DFT results

When K3LuV2O8 (P-3m1) is calculated with r²SCAN, the basal-plane hole effective mass is 4.6 m0 and the hole mass parallel to the c-axis is 4.2 m0.